Q: What does r²SCAN+rVV10 give for a surface Ta atom (bonded to 5 N, and to C of the adsorbate; 0.6 Å below the adsorbate-free surface's top heavy atom; one of 2 alike) beside intact adsorbed CoCp2 on clean, distorted cubic TaN(100) surface (coverage 0.65 × 10¹⁴ cm⁻²) (remark: the thin slab distorts; the surface is metastable, as it has a lower form; partly dissociated, with a bond stretched by over 18%)?
A: The shortest bond length Ta-N is 2.19 Å, the longest bond length Ta-N is 2.29 Å and the bond length Ta-C (to the adsorbate) is 2.36 Å.